Calculated properties

Formula	Case	Method	Mean distance from S to 3 Ga neighbours (for the defect's S, 64-site cell, one k-point) [Å]	Net spin moment [μB]
GaAs	As-on-Ga antisite adjacent to a substitutional S impurity at the As site, charge +1, C3v symmetry	r2SCAN	2.355	0